Computed values

When the perovskite polymorph of SrTiO3 ((111) film at +3% biaxial strain, space group Cc, pseudocubic axes a ≤ b ≤ c) is calculated with r2SCAN+rVV10 (remark: not checked against measurements), the length of lattice vector a is 3.957 Å, the lattice constant b is 3.960 Å, the c-axis lattice constant is 3.960 Å, the volume per f.u. is 61.98 Å³, the average cation–anion–cation bond angle between linked octahedra is 170.5 deg and the maximum absolute deviation of the lattice angles α, β, γ from 90° is 1.6 deg.

We ran DFT-LDA on Ca-Zr codoped zincblende GaN with 12.5% and 12.5% of the cations replaced, respectively (fully relaxed, single Ga36Ca6Zr6N48 SQS) (remark: not checked against measurements) and found that its unit-cell dimension a is 4.602 Å.